Computed values

formula & space group & case & theory & remark & semilocal electron affinity [eV] & semilocal ionisation energy [eV] \\
\hline
(11$\bar{1}$) O$_{5}$Pb$_{2}$W surface & #12 & - & r2SCAN+U & - & 2.23 & 5.59 \\
(010) Ca$_{2}$Ga$_{2}$O$_{5}$ surface & #46 & - & r2SCAN+rVV10 & about 1.1 eV less on a face of like energy & 3.56 & 6.56 \\
(100) ordered Mg$_{0.5}$Zn$_{0.5}$S surface & #115 & - & r2SCAN+rVV10 & from the mean of two faces 0.7 eV apart & 3.34 & 6.56 \\
(001) S$_{3}$Ti surface & #11 & - & r2SCAN+rVV10 & - & 5.14 & 5.63 \\
Ba3V2O8 & R-3m & (0001) surface & r2SCAN+rVV10 & - & 0.55 & 4.75 \\
(010) BiNaO$_{2}$ surface & #15 & - & r2SCAN+rVV10 & - & 2.76 & 4.13 \\
Cu2ZnSiTe2S2 & C2 & (100) surface & r2SCAN+rVV10 & about 0.5 eV more on a face of like energy & 3.34 & 4.63 \\